DFT results

Ba₃InGa₂O₈ in C2/m, #12 by r²SCAN -> average Bader charge of Ba 1.59 e, average Bader charge of In 2.00 e, average Bader charge of Ga 1.87 e, average Bader charge of O -1.31 e
AgPS₂ in C2/c, #15 by r²SCAN -> average Bader charge of Ag 0.44 e, average Bader charge of P 0.87 e, average Bader charge of S -0.65 e
Cd3AsI2Cl in Pm by r²SCAN+rVV10 -> average Bader charge of Cd 0.75 e, average Bader charge of As -0.67 e, average Bader charge of I -0.45 e, average Bader charge of Cl -0.67 e
FeCoAs in P6̄2m, #189 by r²SCAN -> average Bader charge of Fe 0.66 e, average Bader charge of Co -0.02 e, average Bader charge of As -0.63 e